{"compound": "O vacancy near the interface of SiO2 on a Si0.75Ge0.25(110) layer strained to the Si lattice", "system": "layer: amorphous SiO2, distance from interface 1: 4.3 Å, bonded atoms: 2 Si", "method": "TASK", "remark": "one site in one model; one charge is only metastable; the same calculation in HSE06 missed its lab check", "(+2/+1) charge transition level above the VBM of Si0.75Ge0.25 [eV]": -0.82, "(+2/0) charge transition level above the VBM of Si0.75Ge0.25 [eV]": -2.03, "(+1/0) charge transition level above the VBM of Si0.75Ge0.25 [eV]": -3.24}
{"compound": "a-Al2O3/a-In3GaZn2O8 stack", "system": "O vacancy with added F (charge +1; 1.2 Å into the amorphous In3GaZn2O8 from the interface; nearest its centre are F at 0.0 Å, Ga at 1.9 Å and In at 2.2 Å) in a stack", "method": "PBEsol on HSE06 geometries", "remark": "atoms' shifts narrowly missed their lab check; one small model of the interface", "change in O 1s binding energy on introducing the defect (initial-state model, single-atom value, 3rd highest among 3 kinds of site 3.2 Å from the defect centre) [eV]": 0.12, "defect-induced chemical shift of the oxygen 1s binding energy (initial state, one atom, 2nd highest value among 3 environments at 3.2 Å from the defect centre) [eV]": 0.19, "initial-state O 1s core-level shift (CLS) in binding energy due to the defect for a single atom at 3.2 Å from its centre (highest in value of 3 inequivalent sites there) [eV]": 0.37, "defect-induced Ga 2p core-level binding-energy shift without final-state effects, for an individual atom 3.2 Å from the defect centre [eV]": 0.18, "defect-induced Al 2p core-level binding-energy shift without final-state effects, for an individual atom 3.2 Å from the defect centre [eV]": 0.39, "initial-state contribution to the defect-induced O 1s binding-energy shift ΔE_B of an individual atom 3.4 Å from the defect center (algebraically lower of 2 distinct shifts at that distance) [eV]": 0.29}
{"compound": "O-vacancy defect near the interface between HfO2 and GaAs(110)", "system": "5.4 Å into the amorphous HfO2 from interface 1, the upper (110) face of GaAs against HfO2, at a site bonded to 3 Hf, Fermi level at the VBM of GaAs, against O2 molecules", "method": "r²SCAN", "remark": "one site in one model; not converged with the cell's size; a lower structure may be missing; not checked against measurements", "formation energy, charge state +2 [eV]": 5.08}
{"compound": "TiSi2(001) (Strukturbericht C54, clean surface)", "system": "C atom (in CF; bonded to F, and to 2 Si and 2 Ti of the surface) of reacted CF2 (split into CF (on Si and Ti) and F (on Ti)), 0.64 nm⁻² coverage", "method": "r2SCAN+rVV10", "remark": "the thin slab distorts; the surface is metastable, as it has a lower form; other products may be lower", "d_C-F [Å]": 1.40, "carbon–silicon bond distance to the surface [Å]": 1.86, "distance from C to the nearest surface Ti atom [Å]": 2.44, "d_max(C–Ti) to the surface [Å]": 2.45, "height along the surface normal, measured from the adsorbate-free slab's topmost heavy atom [Å]": 0.9}
{"compound": "In-Zn-O in the amorphous phase (In:Zn at. ratio 2:1)", "system": "In atom (bonded to 5 O; to 6 O without the defect; 1.93 Å from the defect) at an O vacancy with one H 3.3 Å away (charge -1; as H on metal; the missing O was bonded to 3 In and 1 Zn; the metals nearest to the vacant site are In at 1.8 Å, In at 1.9 Å, In at 2.0 Å, In at 3.4 Å and In at 3.5 Å)", "method": "r²SCAN", "remark": "not checked against measurements; a learned potential made the glass; metals trap two of the electrons, and in HSE06 such forms are almost never as stable as charge +1; without the cell's charged background, about 0.2 eV higher per unit of positive charge; with the core hole its sign may differ", "initial-state In 1s core-level shift (CLS) from the mean In binding energy in the defect-free film [eV]": 0.59, "initial-state contribution to the In 1s binding energy shift, referenced to the same atom with no defect present [eV]": 0.69}
{"compound": "cubic Sc2O3", "space_group": "Ia-3", "system": "Al on Sc's site next to F on O's site, charge +1, C1 symmetry", "method": "RPBE at r2SCAN's lattice", "shortest Al–O bond length at the defect [Å]": 1.871, "interatomic distance d_F–Sc from the defect F, averaged over 2 adjacent Sc atoms [Å]": 2.220}
{"compound": "bare Ru(0001) slab", "system": "surface Ru atom (bonded to 9 Ru, and to 2 C and 2 Co of the adsorbate; 0.2 Å above the adsorbate-free surface's top heavy atom) beside intact adsorbed dicobalt hexacarbonyl tert-butylacetylene, 0.63 nm⁻² coverage", "method": "r2SCAN+rVV10", "remark": "partly dissociated, with a bond stretched by over 18%", "shortest Ru–Ru bond length [Å]": 2.70, "longest Ru–Ru bond length [Å]": 2.77, "substrate–adsorbate bond distance d(Ru–C) [Å]": 2.16, "substrate–adsorbate bond distance d(Ru–Co) [Å]": 2.63}
{"compound": "amorphous mixed oxide of indium, gallium and zinc in the atomic proportions 1:2:1", "system": "O atom (bonded to 2 Ga and 1 Zn; 3.34 Å from the defect) at interstitial H (charge -1; as a hydroxyl; nearest metals Zn at 2.5 Å, Ga at 2.5 Å, Ga at 2.6 Å, Zn at 2.9 Å and Ga at 3.1 Å)", "method": "r²SCAN", "remark": "not checked against measurements; a learned potential made the glass; it may ionize in a larger cell; metals trap two of the electrons, and in HSE06 such forms are almost never as stable as charge +1; includes a lasting rearrangement of the glass; without the cell's charged background, about 0.2 eV higher per unit of positive charge; with the core hole its sign may differ", "initial-state O 1s core-level shift (CLS) from the mean O binding energy in the defect-free film [eV]": -0.44, "initial-state contribution to the O 1s binding energy shift, referenced to the same atom with no defect present [eV]": -0.60}
{"compound": "a shorted capacitor of polar (Pca21) Hf0.5Zr0.5O2 (001) between Zr-ended ZrB2(0001) electrodes", "system": "8 cation planes thick, ordered alloy, AlB2-type ZrB2 strained to fit the film, abrupt single-domain model, polarization counted from cubic fluorite, polarized from bottom to top, with one O moved from the film's outermost layer into the electrode at the top interface, one per 79 Å², neutral cell", "method": "r2SCAN+rVV10", "remark": "this method missed its lab check; the moved atom left the layer that it was put in; the film became distorted at an interface", "net energy of relocating that O atom into the electrode [eV]": 0.15}
{"compound": "Ni2Al3", "space_group": "P-3m1", "system": "lithium diffusion by exchange with a vacancy, replacing aluminum, with an aluminum-site vacancy as its partner", "method": "PBEsol on r2SCAN geometries", "remark": "not checked against measurements; the host rearranges differently round the pair and the lone vacancy; in the lowest pair an atom of Ni has filled the Al vacancy and left its own site empty", "solute–vacancy binding energy (positive = attractive) [eV]": 0.23}
{"compound": "a single Os adatom on Zn(0001)", "method": "r2SCAN+rVV10", "remark": "this method missed its lab check on barriers; the adatom is partly embedded, or the surface buckles under it", "adatom migration barrier for hopping in the most favorable direction [eV]": 1.114}
{"compound": "bare W(110) slab", "system": "C atom (in C2H6Al; bonded to 3 H and Al, and to W of the surface) of the adsorbed product of the step AlHMe2 → AlMe2* + H*, 0.88 nm⁻² coverage", "method": "PBEsol ΔSCF on r2SCAN+rVV10 geometries", "remark": "not checked against measurements; the product may have lower forms", "core-level C 1s binding-energy shift (relative to C bonded to 3 H and Al in gaseous AlHMe2, after adding the adsorbate-free surface's work function) [eV]": -1.35}